{"compound": "the gas-phase dissociative ionization e⁻ + SiF3(NHtBu) → SiF2(NHtBu)⁺ + F + 2 e⁻", "method": "r²SCAN-D4//ωB97X-D3(BJ)", "remark": "not checked against measurements", "thermochemical threshold at 0 K [eV]": 13.97}
{"compound": "the gas-phase ion-pair formation e⁻ + SiH2Me → SiH2⁻ + CH3⁺ + e⁻", "method": "CCSD(T)//ωB97X-D3(BJ)", "remark": "not checked against measurements", "thermochemical threshold at 0 K [eV]": 11.46}
{"compound": "gas-phase reaction e + Sc(SiH₃)Cl₂ → Sc(SiH₃)Cl⁺ + Cl + 2e with rearrangement of the fragment ion", "method": "CCSD(T)//ωB97X-D3(BJ)", "remark": "not checked against measurements", "thermochemical threshold at 0 K [eV]": 11.93}
{"compound": "the gas-phase dissociative ionization e⁻ + GaMeI → GaMe⁺ + I + 2 e⁻", "method": "CCSD(T)//ωB97X-D3(BJ)", "remark": "not checked against measurements", "thermochemical threshold at 0 K [eV]": 9.50}
{"compound": "gas-phase dissociative electron attachment e⁻ + InH2(SiMe3) → InH2⁻ + SiMe3", "method": "B2GP-PLYP-D3(BJ)//ωB97X-D3(BJ)", "remark": "not checked against measurements", "thermochemical threshold at 0 K [eV]": 1.39}
{"compound": "gas-phase ion-pair formation e⁻ + WCl5(SMe) → WCl5⁻ + SMe⁺ + e⁻", "method": "ωB97M-V//ωB97X-D3(BJ)", "remark": "not checked against measurements; far from the other functionals", "thermochemical threshold at 0 K [eV]": 6.76}
{"compound": "the gas-phase dissociative ionization e⁻ + Sn(vinyl) → Sn + C2H3⁺ + 2 e⁻", "method": "ωB97M-V//ωB97X-D3(BJ)", "remark": "not checked against measurements; an atom's spin-orbit lowering may be too small", "thermochemical threshold at 0 K [eV]": 11.10}
{"compound": "gas-phase EI fragmentation RuF₄ + e⁻ → [RuF₃]⁺ + F + 2e⁻", "method": "ωB97M-V//ωB97X-D3(BJ)", "remark": "not checked against measurements; a ground state's spin is unsure", "thermochemical threshold at 0 K [eV]": 13.99}
{"compound": "gas-phase dissociative electron attachment e⁻ + pyridazine → C4H3N2⁻ (SMILES [c]1ccnnc1) + H", "method": "ωB97M-V//ωB97X-D3(BJ)", "remark": "not checked against measurements", "thermochemical threshold at 0 K [eV]": 2.90}
{"compound": "dissociative ionization of gaseous Y(SH) by electron impact yielding Y⁺ + SH + 2 e⁻", "method": "ωB97M-V//ωB97X-D3(BJ)", "remark": "not checked against measurements; a ground state's spin is unsure; spin-contaminated", "thermochemical threshold at 0 K [eV]": 10.02}
{"compound": "the gas-phase dissociative ionization e⁻ + Cu(NMe2) → Cu⁺ + NMe2 + 2 e⁻", "method": "B2GP-PLYP-D3(BJ)//ωB97X-D3(BJ)", "remark": "not checked against measurements", "thermochemical threshold at 0 K [eV]": 9.76}
{"compound": "gas-phase dissociative ionization e⁻ + HfMeF → HfMe⁺ + F + 2 e⁻", "method": "CCSD(T)//ωB97X-D3(BJ)", "remark": "not checked against measurements; the spin-orbit correction may lower a closed shell slightly too much", "thermochemical threshold at 0 K [eV]": 13.37}
{"compound": "gas-phase dissociative electron attachment e⁻ + CF3COMe → CF3CO + CH3⁻", "system": "parent molecule: 1,1,1-trifluoroacetone", "method": "PBE0-D3(BJ)//ωB97X-D3(BJ)", "remark": "not checked against measurements", "thermochemical threshold at 0 K [eV]": 3.83}
{"compound": "electron-induced dipolar dissociation of gaseous MoF₃Cl₂ into F⁻ and MoF₂Cl₂⁺", "method": "B2GP-PLYP-D3(BJ)//ωB97X-D3(BJ)", "remark": "not checked against measurements", "thermochemical threshold at 0 K [eV]": 9.30}
{"compound": "gas-phase ion-pair formation e⁻ + In(MeCp) → In⁺ + MeCp⁻ + e⁻", "method": "r²SCAN-D4//ωB97X-D3(BJ)", "remark": "not checked against measurements", "thermochemical threshold at 0 K [eV]": 7.39}
{"compound": "the gas-phase dissociative ionization e⁻ + SiF3(NH2) → SiF3 + NH2⁺ + 2 e⁻", "method": "ωB97M-V//ωB97X-D3(BJ)", "remark": "not checked against measurements", "thermochemical threshold at 0 K [eV]": 16.26}